Computed values

With r²SCAN, we obtain for BaPdF₅ (space group Immm) ((001) biaxial strain, ε = -0.5%) a density of states within about 0.2 eV of the Fermi level of 0.085 states/eV per atom, an energy relative to the unstrained cell of 0.829 meV/atom and a mean in-plane stress, positive in tension of -0.884 GPa.
With HSE12, we obtain for Au7Ag (space group Fm-3m) a density of states within about 0.2 eV of the Fermi level of 0.251 states/eV per atom.
Calculations on LiTiPb₂O₆ (space group R3) with PBEsol yield a density of states within about 0.2 eV of the Fermi level of 0.280 states/eV per atom.
Calculations on RbPrSe₂ (space group R-3m) ((10-10) biaxial strain, ε = +0.8%) with PBEsol (remark: doubtful: the cells may be in different spin or electronic states, so their differences needn't come from the stated change) yield a density of states within about 0.2 eV of the Fermi level of 1.605 states/eV per atom, a mean Fermi velocity of 0.471 10⁵ m/s and an energy relative to the unstrained cell of -13.33 meV/atom.
With v2-sregTM, we obtain for TiNbMo₃Al₃ (space group Pmm2) (strained +1.5% in shear between [100] and [001]) a density of states within about 0.2 eV of the Fermi level of 0.664 states/eV per atom.
With PBEsol+D3(BJ), we obtain for MgCuSTe (space group P4/mmm) (at 1.5 GPa) a density of states within about 0.2 eV of the Fermi level of 0.383 states/eV per atom and a mean Fermi velocity of 5.812 10⁵ m/s.
With optB88-vdW, we obtain for Zr₄CuAl (space group P4/mmm) a density of states within about 0.2 eV of the Fermi level of 0.819 states/eV per atom.
Calculations on NbWMo (space group C2/m) with r²SCAN (remark: doubtful: the average over energy may be far from the value at the Fermi level itself, and can even change the other way) yield a density of states within about 0.2 eV of the Fermi level of 0.467 states/eV per atom.
With SCAN, we obtain for B2 TiRu (space group Pm-3m) (+0.75% [111] uniaxial strain) a density of states within about 0.2 eV of the Fermi level of 0.210 states/eV per atom, a mean Fermi velocity of 7.638 10⁵ m/s, an energy relative to the unstrained cell of 0.848 meV/atom and a uniaxial stress, positive in tension of 2.038 GPa.
With PBEsol, we obtain for Ag₈Sn (space group I4/mmm) (remark: doubtful) a density of states within about 0.2 eV of the Fermi level of 0.233 states/eV per atom.
Calculations on ScRh₄In₃ (space group R-3m) (strained +4.5% in shear between [1-100] and [0001]) with HSE06 (remark: doubtful: the average over energy may be far from the value at the Fermi level itself, and can even change the other way) yield a density of states within about 0.2 eV of the Fermi level of 0.328 states/eV per atom.
With PBEsol, we obtain for Ti4FeAu3 (space group P4/mmm) (+1.5% biaxial strain in the (110) plane, other dimensions held) a density of states within about 0.2 eV of the Fermi level of 1.157 states/eV per atom, an energy relative to the unstrained cell of 7.048 meV/atom and a mean in-plane stress, positive in tension of 5.141 GPa.
With r²SCAN, we obtain for Cu₃Bi (space group I4/mmm) a density of states within about 0.2 eV of the Fermi level of 0.325 states/eV per atom, a mean Fermi velocity of 9.011 10⁵ m/s and an energy relative to the P63/mmc structure of 111.2 meV/atom.
Calculations on Rh₈Ga (space group I4/mmm) (with the lattice vectors of Mn₈Ga) with r²SCAN (remark: doubtful) yield a density of states within about 0.2 eV of the Fermi level of 1.064 states/eV per atom.
With LDA, we obtain for platinum (space group R-3m) a density of states within about 0.2 eV of the Fermi level of 1.798 states/eV per atom, a mean Fermi velocity of 3.582 10⁵ m/s and an energy relative to the fcc structure of 41.65 meV/atom.
Calculations on TaMo₂BC (space group Pmc2₁) with MN15-L yield a density of states within about 0.2 eV of the Fermi level of 0.492 states/eV per atom.